Calculated properties

At the B3PW91 level, Ca4H6BrCl (C2/m, monoclinic) (uniaxial ε_[010] = +3%, ε⊥ = 0) shows a computed smallest valence-to-conduction band gap at the same k-point of 3.156 eV.
According to PBEsol, Ni2Sc3Mg (P4/mmm, tetragonal) has an enthalpy of formation of -0.35 eV atom⁻¹.
According to PBEsol, FeCaRbCsH6 (P3m1, trigonal) (remark: without LO-TO splitting) has a maximum zone-center phonon frequency (no LO-TO splitting) of 1553 cm-1.
At the r2SCAN+SOC level, IrSmCa2 (Cmcm, orthorhombic) shows a N(E) within ~0.2 eV of EF of 1.160 states/eV per atom, a maximum spin magnetic moment on a single atom of 5.358 μ_B and a largest orbital moment magnitude on any atom of 0.631 μ_B.
At the MACE-MPA-0 (machine-learned potential) level, GaAu2RhSc4 (R-3m, rhombohedral) shows an average volume per atom of 18.9 Å3/atom.
According to LDA, Pb2LiNaCl6 (R3, rhombohedral) (same cell size and shape as NaLiSn2Cl6) has a directionally averaged hole effective mass (harmonic mean) of 2.222 m_0.
At the r2SCAN level, Au4LaBa3 (P4/mmm, tetragonal) shows an average volume per atom of 30.4 Å3/atom.
According to LDA, ScVFe2C (P4/mmm) (remark: without LO-TO splitting) has a maximum zone-center phonon frequency (no LO-TO splitting) of 740 cm-1.